Within r²SCAN+D3(BJ)-ATM, tungsten-site indium (In_W) in WMo3Se7Te in P3m1, No. 156 (1 in 4) is found to have a substitutional energy of 4.12 eV.

Neutral antisite sulfur on the molybdenum sublattice (S_Mo) (next to 6 S) in Mo3Re2S7Te3 in Cm, No. 8 (30-atom cell) was studied in r²SCAN+rVV10, where its mean radial shift ⟨Δr⟩ of the defect's first neighbours (negative if inward) equals 0.073 Å and its largest displacement of a host atom equals 0.126 Å.

CdPb5S6 in C2/m, No. 12 was studied in DFT-HSE06, where its mean nearest-neighbour (NN) distance of lead for a coordination number of 6 equals 2.980 Å and its mean nearest-neighbour (NN) distance of cadmium for a coordination number of 6 equals 2.799 Å.

Within r²SCAN+D3(BJ), Hf3S4Te2 in C2/m, No. 12 is found to have an a-axis lattice constant of 15.10 Å, a lattice parameter b of 3.713 Å and a c of 8.925 Å.

Within DFT-PBEsol, titanium-site hafnium (Hf_Ti) in TiPtNiZn in I-4m2, No. 119 (1 in 8) is found to have a density of states within about 0.4 eV of the Fermi energy of 0.645 states/eV per atom.

Within DFT-r2SCAN, Ti3ZnCN in P-3m1, No. 164 is found to have a density of states within about 0.4 eV of the Fermi energy of 0.437 states/eV per atom.

Mg4Zn3 in R-3, No. 148 was studied in r²SCAN+rVV10+SOC, where its density of states within about 0.4 eV of the Fermi energy equals 0.291 states/eV per atom.

SrPdRuGe2 in I-4m2, No. 119 was studied in r²SCAN+SOC (remark: doubtful: it includes the strain energy of another functional's geometry), where its enthalpy of formation equals -0.65 eV atom⁻¹.

Within DFT-HSE06, ThCo9Si2 in I4_1/amd, No. 141 is found to have a density of states within about 0.4 eV of the Fermi energy of 0.341 states/eV per atom, a spin polarisation in the vicinity of the Fermi level of 7.16 % and a largest local magnetic moment (spin contribution) of 1.900 μB.

Within DFT-r2SCAN, Ba5RhAu2 in Pbam is found to have an a-axis lattice constant of 9.233 Å, a lattice parameter b of 13.67 Å and a c of 4.728 Å.

A film, in (111) orientation, of MoO2 (about 8 Å thick, with Se for the outermost O) was studied in DFT-r2SCAN, where its magnetization M equals 0.21 μ_B/atom.

Within TM, the (10-10) surface of KRhTe2 in P-3m1 (17.7 Å film) is found to have an IP of 3.91 eV.

Phosphorus-site selenium (Se_P) (site 2 of 2) in In8N3P2As3 in Pm, No. 6 (1 in 4) was studied in PET-MAD-S 1.6 (machine-learned potential), where its substitutional energy equals -0.87 eV.

When DyMn2Ge2 (I4/mmm) is measured, the ordered moment is 10.2 μB (for Dy). DyMn2Ge2 in I4/mmm, No. 139 was studied in DFT-PBEsol, where its density of states within about 0.2 eV of the Fermi energy equals 1.846 states/eV per atom, its spin polarisation in the vicinity of the Fermi level equals -76.03 % and its largest local magnetic moment (spin contribution) equals 4.690 μB.

Ni2ZrGe2 in P4/nmm, No. 129 was studied in PET-OMat-S (machine-learned potential), where its elastic constant C44 equals 51.92 GPa, its polycrystalline Poisson's ratio ν (Hill average) equals 0.376, its speed of sound (longitudinal, polycrystalline) equals 4.992 km/s, its polycrystalline shear wave velocity equals 2.223 km/s and its elastic Debye temperature θ_D equals 303.3 K.

a (11-20)-oriented ScSH surface in P-6m2, No. 187 (8.7 Å film) was studied in HSE03, where its calculated band gap equals 2.23 eV.

Within MS-PBEl, UCrO4 in P2_1/c, No. 14 is found to have a largest local magnetic moment (spin contribution) of 2.793 μB.

Within DFT-r2SCAN, neutral nitrogen at an interstitial site (N_i) in Hf6O in P-31m, No. 162 (28-atom cell) is found to have a largest displacement of a host atom of 0.033 Å.

In the lab, undoped ZrSiO4 (phase not stated) shows a band gap of 6.5 eV (approximate). Au substituting for Zr in reidite (ZrSiO4) in I41/a (1 in 8) was studied in DFT-HSE06, where its calculated widest band gap in the vicinity of the Fermi level equals 3.039 eV, its calculated HOMO-LUMO gap equals 1.446 eV, its net spin magnetisation per cell equals 1 μB and its largest local magnetic moment (spin contribution) equals 0.414 μB.

Antimony-site arsenic (As_Sb) in Hf4Bi2SbP in P-3m1, No. 164 (1 in 4) was studied in DFT-r2SCAN, where its a-axis lattice constant equals 3.948 Å, its c equals 13.47 Å, its average of the 6 shortest interatomic distances from the doping site equals 2.626 Å and its volumetric strain based on volume per atom equals -1.340 %.

Within DFT (LDA), titanium-site tantalum (Ta_Ti) (14-fold site) in Ti6Ga2C in P-62m, No. 189 (1 in 18) is found to have a density of states within about 0.4 eV of the Fermi energy of 0.886 states/eV per atom.

A neutral arsenic vacancy (V_As) (site 1 of 5) in GaAl6P2As5 in Imm2, No. 44 (28-atom cell) was studied in DFT-r2SCAN, where its mean radial shift ⟨Δr⟩ of the defect's first neighbours (negative if inward) equals -0.154 Å and its largest displacement of a host atom equals 0.891 Å.

In3Ga5P4As4 in Cm, No. 8 was studied in evGW0@r²SCAN, where its calculated band gap equals 1.32 eV.

Neutral antisite sulfur on the selenium sublattice (S_Se) (site 5 of 5) in Sn4Ge4SSe7 in Pm, No. 6 (32-atom cell, from the pure elements) was studied in rVV10, where its defect formation energy equals -0.26 eV.

Within HSEsol, a (101)-oriented Hf3Ru2Ir surface in P4/mmm, No. 123 (9.2 Å film) is found to have a calculated band gap of 0.00 eV.

a (110)-oriented BaYAgSe3 surface in Cmcm, No. 63 (12.1 Å film) was studied in HSE12s, where its electron affinity (EA) equals 2.87 eV.

Within DFT-r2SCAN, the (001) surface of VNiGe in Pnma (3.5 Å film) is found to have a mean nearest-neighbour distance of 2.322 Å, a slab thickness between the outermost nuclei of 2.468 Å and a separation of the closest pair of atoms of 2.294 Å.

Within DFT-r2SCAN, a (010)-oriented Cs2Cd2OSe2 surface in C2/m, No. 12 (4.3 Å film) is found to have an electron affinity (EA) of 1.17 eV.

Vanadium-site indium (In_V) (4-fold site) in Sc2VO5 in I-4, No. 82 (1 in 5) was studied in PBE0 (remark: doubtful), where its calculated widest band gap in the vicinity of the Fermi level equals 2.217 eV.

KSbSSe in Cm, No. 8 was studied in DFT-HSE06, where its calculated band gap equals 1.47 eV.

Within vdW-DF, W3Se5Te in Cm (remark: doubtful: it includes the strain energy of another functional's geometry) is found to have an enthalpy of formation of -0.26 eV atom⁻¹.

Within DFT-PBEsol, a (001)-oriented V10Co surface in C2/m, No. 12 (11.1 Å film) is found to have a work function φ of 3.98 eV.